First-principles data

Q: What does PET-MAD-S 1.6 (machine-learned potential) give for Ti2Al3C4 in P63/mmc (+1% biaxial strain in the (11-20) plane)?
A: The energy relative to the unstrained cell is 2.417 meV/atom and the mean in-plane stress, positive in tension is 3.508 GPa.